- amorphous multicomponent oxide with In, Ga and Zn cations in a mole ratio of 2:3:1, In atom (bonded to 5 O; to 4 O without the defect; 3.83 Å from the defect) at an O vacancy holding one H (charge +1; as H on metal; the missing O was bonded to 2 Ga and 1 Zn; nearest metals Ga at 1.7 Å, Zn at 2.2 Å, Ga at 2.2 Å, Zn at 2.8 Å and Ga at 3.2 Å): HSE06 on r2SCAN geometries (remark: such values missed their lab check, which had only other elements; a learned potential made the glass; includes a lasting rearrangement of the glass) indium-115 quadrupolar coupling C_Q -306 MHz
- Cu3Al [Pmmn, No. 59], free-standing (100) nanofilm (thickness 0.42 nm), 2 atomic layers, a and b labelled so that a is the shorter: r²SCAN DOS at EF 0.423 states/(eV atom)
- a-ZrO2-coated a-Al2O3, Zr atom (bonded to 1 H at 2.01 Å and 7 O at 2.08 to 2.48 Å; bonded to the added H; 4.9 Å into the amorphous ZrO2 from the interface) at interstitial H (charge -1; 5.2 Å into the amorphous ZrO2 from the interface) in a stack: PBEsol ΔSCF on HSE06 geometries (remark: atoms' shifts narrowly missed their lab check; one small model of the interface; includes a wider rearrangement of the stack) Zr 3d core-electron binding energy shift (ΔCEBE), zeroed at the interior average of the amorphous ZrO2 film without the defect -0.45 eV, Zr 3d initial-state shift with respect to the average binding energy in the interior of the amorphous ZrO2 without the defect -0.32 eV, final-state contribution to the Zr 3d core-level shift relative to the mean line inside defect-free amorphous ZrO2 -0.13 eV
- near-interface Si dangling bond (back bonds: 2 Si, 1 O) in HfO2 on Si(001), 0.6 Å into the Si from interface 2, the lower (001) face of Si against HfO2, total charge 0, reaction: Si-H + HF → Si-F + H2: HSE (remark: one path at one site in one model; not checked against measurements) EIS − [E(neutral passivated site) + E(HF, gas)] 0.16 eV, transition-state energy relative to the isolated neutral passivated site and gas-phase HF 1.27 eV, energy of the reaction end point, taking the isolated charge-neutral passivated site plus HF(g) as zero -1.05 eV, E(separated products) − E(separated reactants) -1.17 eV
- SiHCl3* → SiHCl2* + Cl* step on NbSi2(10-12) with Si termination and 9.1 Cl per nm² preadsorbed, slab cell with a surface area of 1.53 nm²: optB88-vdW//rev-vdW-DF2 (remark: the same calculation in rev-vdW-DF2 missed its lab check on clean surfaces' barriers; the surface itself rearranges; the layer rearranges into a lower form than its reference; an adsorbed state may be short-lived; the layer has a lower arrangement that the search missed; counts from the reactant's rearranged layer; the top may be too high, as its layer is in a higher form than the reactant's; the search may have missed a lower arrangement of the layer; may include a further rebuilding of the surface) activation energy (Ea) relative to the adsorbed reactant state 2.21 eV
- amorphous Ga-Zn oxide (Ga:Zn = 1:1), O atom (neighbours Ga at 1.83 Å (which has 4 O), Ga at 1.85 Å (4 O), Zn at 2.05 Å (4 O)), defect-free, quenched sample 3, 1 eV broadening, energy scale calibrated to ZnO's measured peak: r2SCAN with a full core hole (remark: not checked against measurements; a learned potential made the glass) absorption cross-section at the only O K-edge peak 1.13 Mb
- polar orthorhombic (Pca21) Hf0.5Zr0.5O2 with Ho on 18.8% of the cation sites and compensating vacancies on 4.69% of the O sites, stress-free, one quasi-random Hf13Zr13Ho6O61 cell: r2SCAN+rVV10 (remark: not checked against measurements; the polar phase is strongly distorted; a more distorted form of the stress-free polar phase is lower) cell length a 5.234 Å, cell length b 5.126 Å, c-axis lattice constant 5.132 Å
- indium monophosphide, substitutional Os on the In site (Os_In), net spin moment: 0 μB for charge +1, 1 μB for charge 0: HISS (remark: this method missed its lab check) ε(+/0) − Ev 1.11 eV, Ec − ε(+/0) 0.62 eV
- initially bare Al(111), then modified (added H: 29.0 per nm²), recoil ejection of Al from the surface, kick along the outward normal to the Al atom, which has 6 Al-H and 1 Al-Al bonds to the surface and lies 1.93 Å below the highest atom, 0.83 nm² cell at 0 K: r²SCAN ⟨d(Al-H)⟩ to the surface before the kick 1.75 Å, length of its Al-Al bond to the surface (before the kick) 2.63 Å, QTAIM charge of the kicked Al atom prior to the kick 2.27 e, avg. Bader charge (bonded Al neighbors, pre-kick) 1.61 e, avg. Bader charge (bonded H neighbors, pre-kick) -0.78 e
- single adsorbed gold atom on (0001)-oriented titanium strained 1.5% in biaxial tension: r2SCAN+rVV10 (remark: this method missed its lab check on metal adatoms) Eb of the adatom relative to the free atom (negative = bound) -4.436 eV
- transfer of one hydrogen atom from HCOOH* to the surface, leaving COOH*, on Ir(211) initially covered with 1.6 EtCp groups/nm², slab cell with a surface area of 1.82 nm²: r2SCAN+rVV10//rev-vdW-DF2 (remark: the same calculation in rev-vdW-DF2 missed its lab check on clean surfaces' barriers; the clean surface's cell may differ in width; the clean surface's value is doubtful) transition-state energy relative to that on the clean surface, both referenced to the gas phase 0.30 eV
- polar orthorhombic (Pca21) HfO2 with Y on 3.12% of the cation sites and P on 3.12% of the cation sites, fully relaxed (zero stress), one Hf30YPO64 SQS realization, single ferroelectric domain, Voigt axes 1 ∥ long lattice vector and 3 ∥ P counted from fluorite: HSE (remark: not checked against measurements) elastic stiffness coefficient c11 (Voigt notation) 327 GPa, elastic stiffness coefficient c22 (Voigt notation) 379 GPa, elastic stiffness coefficient c33 (Voigt notation) 376 GPa, elastic stiffness coefficient c23 (Voigt notation) 132 GPa, elastic stiffness coefficient c13 (Voigt notation) 100 GPa, elastic stiffness coefficient c12 (Voigt notation) 124 GPa
- the reaction CNH* → NH* + C* on Pt(111): optB88-vdW//rev-vdW-DF2 (remark: not checked against measurements) surface reaction energy ΔE, each adsorbate in its own cell 0.18 eV
- (10-10) face of AlN with no preadsorbed species, etch step *AlBr + HBr(g) → *AlBr-Br + H (on 1 N), where Br is shared with Al (HBr splitting its H-Br bond; once the site has reacted with 1 HBr), A_cell = 0.93 nm²: rev-vdW-DF2//r2SCAN+rVV10 (remark: not checked against measurements; a barrierless path may exist; the molecule first splits at other atoms; the product isn't quite the equation's) ΔE‡_rev (from an intermediate) 2.40 eV
- Ru diffusion along the coincidence interface of Cu(111) with two sheets of graphene, matched at 12:13 surface cells, rotated by 16.1°, graphene strained by -1.5% and -1.5%: rev-vdW-DF2 (remark: the same calculation in r2SCAN missed its lab check; an idealized interface) activation energy Q for diffusion parallel to [-101], incl. any defect formation 1.87 eV, activation energy Q for diffusion parallel to [1-21], incl. any defect formation 1.87 eV, activation energy in the easiest direction minus the bulk value -0.47 eV, activation energy of the triple product sδD_gb minus that of bulk diffusion (easiest direction) -0.33 eV
- isolated slab with 6 metal-atom layers built from bulk ferroelectric Pca21 ZrO2 in the (100) orientation, polar axis c, 1×2 cell, bare, 1 Ba for Zr and 1 O vacancy per 51 Å² cell, dopants in the middle layers: PBEsol on r2SCAN+rVV10 geometries (remark: not checked against measurements) solution energy per Ba from rock-salt (B1) BaO, precipitating monoclinic ZrO2 1.249 eV per Ba, absolute change on doping in the vacuum-level difference between the two faces 0.74 eV
- hydrogen-passivated Si0.5Ge0.5(100)-2×1 surface with a single H bonded to every dimer atom, etch step H2O2(g) → H2O (near the surface, with no covalent bond to it) + O (on a further Ge and a further Si), with the surface's Ge-Si parted (the first reaction of H2O2 near the Ge-Si dimer bond of (*Ge)(*Si)(*SiH)GeH), at a site with one Ge that starts bonded to H at 1.54, Si at 2.40, Si at 2.46 and Ge at 2.44 Å, 1.22 nm² cell: r2SCAN+rVV10 (remark: one random arrangement of the alloy) scissile O–O bond length in the transition-state geometry 1.71 Å, transition-state imaginary frequency ν‡ (lower limit) 364 cm^-1
- gaseous Pt(CO)(py), name: carbonyl(pyridine)platinum: ωB97M-V//ωB97X-D3(BJ) (remark: not checked against measurements) adiabatic ionization energy (AIE) 7.23 eV
- ordered Mg0.75Cd0.25Te [P-43m, No. 215], substitutional Ru on the Cd site (Ru_Cd), ordered phase of the alloy: HSE Ru–Te nearest-neighbour bond length for charge +2 2.54 Å, magnitude of the Ru displacement from its lattice site for defect charge +2 0.01 Å, Ru–Te nearest-neighbour bond length for charge -1 2.74 Å, magnitude of the Ru displacement from its lattice site for defect charge -1 0.01 Å
- reaction Ru(CH2CHCHCH2)(PhEt)* → Ru(cyclo[C(CHCH3)CHCHCHCHCH])(CH2CHCHCH2)* + H* on Ru(0001) precovered with 0.6 PhEt per nm², 1.59 nm² cell, PhEt: ethylbenzene: rev-vdW-DF2 (remark: this method missed its lab check on clean surfaces' barriers; a bond is so stretched that an adsorbate may be little more than its pieces; the barrier may be far too high, as the path may not begin at the reactant's lowest pose) activation energy (Ea) relative to the adsorbed reactant state 0.56 eV
- Si-N bond breaking by H2O (aqueous, Si3N4 cluster model SiF3-N(SiH3)2), +2 explicit H2O, pure H2O, associative: LC-ωPBE-D3(BJ)/SMD//B3LYP-D4 (remark: this method missed its lab check; the change with temperature is unreliable; ωB97M-V's Si-N barriers are far below those from measured etch rates) lg(k/s⁻¹) per bond from Eyring theory in pure H2O at 80 °C 4.8, lg(k/s⁻¹) per bond from Eyring theory in pure H2O at 160 °C 4.6
- elementary reaction Ni(CH3N(CH3)CH2CHN(CH3)CH3)Cl2* → NiCl2* + CH3N(CH3)CH2CHN(CH3)CH3* on the Al termination of NiAl(100): harmonic transition-state theory on r2SCAN+rVV10//rev-vdW-DF2 (remark: the same calculation in rev-vdW-DF2 missed its lab check on barriers; the saddle has no imaginary mode on a rigid slab; an earlier saddle may be higher) log10(k1/s⁻¹), forward step, T = 200 °C 10.3, log10(k1/s⁻¹), forward step, T = 300 °C 10.8, log10(k1/s⁻¹), forward step, T = 400 °C 11.1, log10 of the reverse rate constant in s⁻¹ at 300 °C, per site at unit coverages 8.2
- amorphous InGaO_x (In/Ga = 1/2), O atom (bonded to 3 Ga; 2.88 Å from the defect) at an O vacancy holding one H (charge +1; as H on metal; the missing O was bonded to 3 Ga; nearest metals Ga at 1.6 Å, Ga at 2.8 Å, Ga at 2.9 Å, In at 3.1 Å and Ga at 3.5 Å): r²SCAN (remark: not checked against measurements; a learned potential made the glass; without the cell's charged background, about 0.2 eV higher per unit of positive charge; with the core hole its sign may differ) initial-state O 1s core-level binding energy shift relative to the O average in the defect-free film -0.03 eV, initial-state chemical shift of the O 1s XPS binding energy from the same atom's defect-free value -0.09 eV
- parallel BN bilayer along the Ab Bc → Ab Ca sliding path, 1 GPa pressure applied perpendicular to the layers, first letter is the lowest site, anion sites in capitals: rev-vdW-DF2 (remark: not checked against measurements) interlayer shear strength 344 MPa
- cobalt monosilicide [P213, No. 198], free-standing (110) nanofilm (thickness 0.62 nm), 12 atomic planes, Si termination top and bottom (termination plane 0.58 Å above the next Co/Si plane), top face covered by 3.7 Cl/nm² in an ordered layer: RPBE on rescaled r2SCAN geometries (remark: this method missed its lab check on elements' work functions) electron work function W, mean of the top and bottom sides 4.70 eV
- AlH(CH3)2* + CuI* → AlH(CH3)2I* + Cu* on Al/Cu-terminated η2-CuAl(001) (b < c < a setting): rev-vdW-DF2 d(Cu–I) at the transition state for the bond being cleaved 4.05 Å, r(Al···I) of the newly forming bond in the transition structure 2.86 Å, imaginary frequency of the transition state (magnitude, rigid slab) 56 cm^-1, net QTAIM charge on the adsorbate in the transition state -1.44 e, ZPE(TS) − ZPE(reactant state) -0.01 eV
- a-InGaZnO4 containing one V_O (cooling rate = 270 K/ps), model 8 (168 atoms/cell), Fermi level at EC, reservoir ½O2: HISS (remark: a learned potential made the glass; not checked against measurements) minimum formation energy among the sites for charge +2 3.28 eV
- gaseous WOCl4(OH2), name: aquatetrachlorooxotungsten: binary-encounter-Bethe (BEB) theory on G0W0 levels//ωB97X-D3(BJ) (remark: not checked against measurements) total cross section for ionization by electron impact at 12 eV 0.281 Å², total cross section for ionization by electron impact at 15 eV 2.76 Å², total cross section for ionization by electron impact at 20 eV 8.00 Å², total cross section for ionization by electron impact at 30 eV 15.0 Å², total cross section for ionization by electron impact at 50 eV 20.8 Å², total cross section for ionization by electron impact at 70 eV 22.0 Å²
- baddeleyite (zirconium(IV) oxide), substitutional Nb on the Zr site next to substitutional Y on the Zr site (Nb_Zr–Y_Zr), charge +1, spin 1/2, about C1 symmetry, nucleus: Y with 7 O at 2.18 to 2.36 Å, part of the defect, 2.36 Å from the atom with the most spin: PBEsol on HSE06 geometries (remark: the isotropic part lacks core polarization) ⁸⁹Y Fermi contact coupling a_iso 2.58 MHz, axial component b of the ⁸⁹Y hyperfine tensor (where A∥ = a + 2b) 0.05 MHz
- zinc-blende ZnS [F-43m, No. 216], Ga_i migration, path: the lowest for long-range travel, charge +3: GGA-PBEsol (remark: not checked against measurements) migration barrier 1.90 eV
- pristine tetragonal W2N (001), isostructural with β-Mo2N, ordered monolayer of the amine C18H39N (R-NH2 → RNH2*, R = octadecyl): BEEF-vdW on rev-vdW-DF2 geometries (remark: this kind of calculation missed its lab check) grafting density that minimizes the energy per molecule (candidates 3.64 and 5.46) 3.64 molecules/nm²
- Al8SbAs7 [F-43m], Co on Al's site, an ordered alloy, on the 16e site with 3 As + 1 Sb neighbours at a mean 2.49 Å: r²SCAN cobalt Bader net charge at a total defect charge of 0 0.42 e, cobalt Bader net charge at a total defect charge of -1 0.49 e